clean NiSi(010) (Pnma setting, b the shortest axis), C atom (bonded to 2 C and 2 Co) of intact adsorbed dicobalt hexacarbonyl tert-butylacetylene, 0.44 nm⁻² coverage by r²SCAN ΔSCF on r²SCAN+rVV10 geometries (remark: its lab check passed, but had no case like this; the thin slab distorts; the surface is metastable, as it has a lower form; partly dissociated, with a bond stretched by over 18%; a bond of the surface opens) => C 1s binding energy (referenced to the Fermi level, calibrated to one measured line) 283.45 eV
Al3Ru2 (space group I4/mmm), substrate-free layer, 1.43 nm thick, parallel to the (001) plane, atomic layers: 10, termination: Al on Ru (both faces), unrelaxed first interlayer spacing: 1.26 Å, temperature: 300 K, current direction: [110] by PBEsol on rescaled r²SCAN geometries (remark: not checked against measurements) => ballistic electrical conductance per unit width with a rigid -0.2 eV shift of the Fermi level 10.4 G₀/nm, ballistic electrical conductance per unit width with a rigid -0.1 eV shift of the Fermi level 9.56 G₀/nm, ballistic electrical conductance per unit width with a rigid +0.1 eV shift of the Fermi level 8.43 G₀/nm, ballistic electrical conductance per unit width with a rigid +0.2 eV shift of the Fermi level 7.87 G₀/nm